Computed values

[rev-vdW-DF2] InBN2 (space group P-6m2): volume = 15.2 Å³/atom
[PET-MAD-S 1.6 (machine-learned potential)] Ga3P2As (space group P3m1): volume = 21.0 Å³/atom
[SCAN] Ga3InN4 (space group Pm), uniaxial strain ∥ [010]: +1%: volume = 12.4 Å³/atom
[GFN1-xTB (tight binding)] SnW2MoS8 (space group P3m1), -2% uniaxial strain along [11-20] (remark: doubtful: it relaxed to a cell whose proportions differ from the given one's by over 8%): volume = 16.8 Å³/atom